Computed values

Within rev-vdW-DF2//r²SCAN+rVV10, the reaction SiHCl(g) + H* → SiH2Cl* (insertion in a surface bond) at a surface Si atom at a step's edge on H-terminated Si(001)-(2×1) with nonrebonded SB steps (4.73 nm² cell) (remark: not checked against measurements) is found to have a forward reaction barrier from the adsorbed state of 0.24 eV, a ΔE‡ measured from the infinitely separated reactants of -0.50 eV and a backward reaction barrier of 1.62 eV.
The etch step (*O)3Si(OH) + HF(g) → (*O)2SiF(OH) + *OH (HF breaking the Si-O back bond) on a-SiO2 with 4.1 OH/nm² (at a site where one Si atom starts bonded to O at 1.60, O at 1.63, O at 1.64, O at 1.64 Å, 1.45 nm² cell) was studied in r²SCAN+rVV10 (remark: this method missed its lab check on barriers; a higher saddle may lie on the way; one patch of a glass that a learned potential made; one site of one small amorphous model; the surface is metastable, as it has a lower form), where its intrinsic barrier from the adsorbed state equals 1.29 eV, its relative energy of the transition state, with the separated reactants as zero equals 0.63 eV and its backward reaction barrier equals 1.81 eV.